Task: estimate the r2SCAN+rVV10 result for KNbTe₂ (P31m).
Answer: cell volume per atom 29 Å3/atom

Task: estimate the r2SCAN meta-GGA result for Ni₆IrZn₃Al₂ (P1).
Answer: cell volume per atom 12 Å3/atom